We ran LDA on r2SCAN+rVV10 geometries on a substrate-free TiO₂ film (tetragonal rutile, P42/mnm) with (100) orientation and 6 layers of cations (-2% in-plane biaxial strain, unpassivated) (remark: not checked against measurements; these methods wrongly put other TiO2 phases below rutile) and found that its energy relative to the bulk rutile (P42/mnm) phase without strain is 301.0 meV per cation and its energy of the equally strained crystal that it was cut from relative to the bulk rutile (P42/mnm) phase without strain is 0.0 meV per cation.